tetragonal YTe₂ (100) surface (P4/nmm), 6.6 Å film / r²SCAN / surface energy σ: 0.63 J/m²
åkermanite-type CuSr₂Si₂O₇ / r²SCANh / calculated HOMO-LUMO gap: 2.742 eV / max. atomic spin moment m_s: 0.761 μ_B
monoclinic ordered HfS₁.₅Se₀.₅ (Pm), 2D form, 4 layers / PET-OMat-S+D3(BJ) (machine-learned potential) / cleaving energy: 0.43 J/m²
CsCl-type AlNi, vanadium substituting for nickel, 1 in 16 / r²SCAN / average DOS within approximately ±0.4 eV of the Fermi level: 0.534 states/eV per atom
tetragonal ScNaRb₂Br₆ (I4/m), neutral interstitial bromine (Brᵢ), 30-atom cell, from the pure elements / r²SCAN / defect formation enthalpy ΔH_f: 1.13 eV
monoclinic Mo₄W₂TaTi₂ (C2/m) / MACE-MPA-0 (machine-learned potential) / average volume per atom: 16.2 Å³ per atom
In7AlP2Sb6 (Pm), Mg substituting for In (site 3 of 7), 1 in 14 / GGA-PBEsol / energy of substitution: -0.18 eV
SnZr₈, thin (110)-oriented layer, about 14 Å thick ({100} on the underlying cubic axes), with Ti for the outermost Zr / HSEsol / net magnetization: 0.66 μB/atom
AlB2-type VB₂ (P6/mmm), nitrogen substituting for boron (N_B), 1 in 16 / HSE / average DOS within approximately ±0.4 eV of the Fermi level: 0.363 states/eV per atom
orthorhombic Zn₆Ni (Cmcm), neutral vacancy on the zinc sublattice (VZn) (next to 2 Ni and 9 Zn), 28-atom cell / r²SCAN / average displacement of first-nearest-neighbor atoms away from the defect site: -0.135 Å / greatest distance moved by any host atom: 0.670 Å
Cd2OS (Cmc21), neutral Cd vacancy (4-fold site), 32-atom cell, from the pure elements / GGA-PBEsol / defect formation enthalpy ΔH_f: 3.75 eV
monoclinic TiS₃ (P2₁/m), lutetium substituting for titanium (LuTi), 1 in 8 / r²SCAN+D3(BJ) / energy of substitution: -0.24 eV
CaZn3Ge2 (C2/m), (100) surface, 14.4 Å film / GGA-PBEsol / surface energy σ: 0.91 J/m²
tetragonal ordered SrPd₂P₁.₅Sb₀.₅ (P-4m2), cadmium substituting for antimony (CdSb), 1 in 4 / HISS / average DOS within approximately ±0.4 eV of the Fermi level: 0.362 states/eV per atom
trigonal CdYbGe (P31m), zinc substituting for cadmium (ZnCd), 1 in 9 / GGA-PBEsol / energy of substitution: -0.04 eV
cubic In₇Pd₃ (Im-3m) / r²SCAN+D3(BJ) / average DOS within approximately ±0.4 eV of the Fermi level: 0.217 states/eV per atom